Computed values

amorphous SiO₂ with 4.1 OH/nm², reaction O-H* + Hf(NMe2)4 → O-Hf(NMe2)3* + HNMe2 (Hf(NMe2)4 = tetrakis(dimethylamido)hafnium) at a full inhibitor layer of butanoic acid (bound by nPrCOOH + OH* → C4H7O2* + H2O; 3.4 per nm²), less one molecule per cell,, 1.45 nm² supercell, gas pressure 10 Pa
functional: transition-state theory on HSE06-D3(BJ)//r2SCAN+rVV10
remark: not checked against measurements; from a constrained structure, not a true saddle; one patch of a glass that a learned potential made; the slab has a lower form; the true top may be higher; with estimated vibrations
log10 of the rate constant of the reaction from the adsorbed state in s⁻¹ (250 °C): 10.8